HSE06 run on KCuMnCl5 (potassium copper manganese chloride) (C2/c, #15) finished: sizes of the largest moments within atomic spheres (Mn) = 4.41 μB, sizes of the largest moments within atomic spheres (Cu) = 0.65 μB